{"formula": "otherwise passivated Si(110):H surface", "case": "reaction SiCl3* + H* → SiCl2* + HCl(g) (elimination from an adsorbed fragment; the group's Cl leaves with the other site's H, and its Si atom bonds to that site) at two bonded surface atoms (Ge-SiCl3 and Ge-H), 1.25 nm² supercell", "xc": "r2SCAN+rVV10", "remark": "the saddle may be that of another motion", "TS bond length of the new Cl-H bond [Å]": 1.34, "TS bond length of the new Si-Ge bond [Å]": 3.43, "TS bond length of the scissile Si-Cl bond [Å]": 3.93, "TS bond length of the scissile Ge-H bond [Å]": 2.22}
{"formula": "otherwise bare Ge(001)-(2×1) strained −3.0% in plane", "case": "reaction Cl* + H* → HCl(g) (recombinative desorption) at the two atoms of one dimer (Ge-Cl and Ge-H), 2.41 nm² surface cell", "xc": "r2SCAN+rVV10", "d(Cl–H) at the TS (bond formed) [Å]": 1.46, "d(Ge–H) at the TS (bond cleaved) [Å]": 1.99, "d(Ge–Cl) at the TS (bond cleaved) [Å]": 2.58, "lower-bound estimate of the transition structure's imaginary frequency [cm-1]": 229}